With r2SCAN meta-GGA, we obtain for GeSiS3 (P21/c) a mean atomic volume of 24.6 A^3/atom.

With HSE06 with spin-orbit coupling, we obtain for YAsTe (#62) a HSE06 direct–fundamental gap difference including SOC of 0.02 eV and a decrease in the HSE06 bandgap on including SOC of 0.05 eV.

Calculations on the (101) face of LaPdGa (#62) with r2SCAN meta-GGA yield a surface energy of 0.89 J m-2.

Calculations on AgZn2InTe4 (#82) with r²SCAN+rVV10 yield a mean atomic volume of 30.7 A^3/atom.